DFT results

## TiN, Gd-on-Ti substitution, 1 in 16
DFT (PBEsol) results
substitutional energy: 2.02 eV

## Fe2Zr3Si4 [C2/m], Hf-on-Zr substitution (13-fold site), 1 in 9
DFT (PBEsol) results
substitutional energy: 0.09 eV

## Y5C [R-3m], P-on-C substitution, 1 in 4
MACE-MPA-0 (machine-learned potential) results
substitutional energy: -1.65 eV

## Ta6VRu [I4/mmm], W-on-vanadium substitution, 1 in 4
r2SCAN+rVV10 results
substitutional energy: -0.21 eV